Calculated properties

* C at the (20-21)[1-210] symmetric tilt grain boundary in hcp Ru, one solute atom per 0.72 nm²: RPBE (remark: the same calculation in r2SCAN missed its lab check) segregation energy from an interstitial site in bulk Ru (negative if bound) (most stable site) -1.15 eV